DFT results

[hybrid DFT (HSE06)] scandium aluminum nitride (ScAl3N4) (space group #38), neutral V_Al (site 1 of 2), 64-atom host supercell: mean outward relaxation of the nearest neighbours around the defect = 0.283 Å, largest displacement magnitude among host-lattice atoms = 0.410 Å
[DFT (r2SCAN)] zirconium titanium vanadium nitride (ZrTi2VN4) (space group #22), neutral Vac_Ti (site 1 of 2), 32-atom host supercell: mean outward relaxation of the nearest neighbours around the defect = 0.107 Å, largest displacement magnitude among host-lattice atoms = 0.151 Å
[DFT (r2SCAN)] magnesium vanadium fluoride (MgVF6) (space group #148), neutral vanadium-on-magnesium antisite defect, 32-atom host supercell: mean outward relaxation of the nearest neighbours around the defect = -0.068 Å, largest displacement magnitude among host-lattice atoms = 0.097 Å
[DFT (r2SCAN)] Hf5Ge3N (space group #193), neutral V_Ge, 36-atom host supercell: mean outward relaxation of the nearest neighbours around the defect = -0.023 Å, largest displacement magnitude among host-lattice atoms = 0.111 Å
[DFT (r2SCAN)] Ca3Ni2Ga3 intermetallic (space group #2), neutral V_Ca (14-fold site), 32-atom host supercell: mean outward relaxation of the nearest neighbours around the defect = 0.203 Å, largest displacement magnitude among host-lattice atoms = 0.691 Å
[DFT (r2SCAN)] NbMoCN (space group #187), neutral Nb_Mo, 32-atom host supercell: mean outward relaxation of the nearest neighbours around the defect = 0.022 Å, largest displacement magnitude among host-lattice atoms = 0.032 Å
[rVV10] tungsten molybdenum vanadium selenide (WMo2VSe8) (space group #25), neutral Vac_Se (next to 1 Mo and 2 V), 24-atom host supercell: mean outward relaxation of the nearest neighbours around the defect = 0.100 Å, largest displacement magnitude among host-lattice atoms = 0.228 Å
[DFT (r2SCAN)] zirconium nitride (Zr5N2) (space group #2), neutral V_N, 28-atom host supercell: mean outward relaxation of the nearest neighbours around the defect = 0.060 Å, largest displacement magnitude among host-lattice atoms = 0.091 Å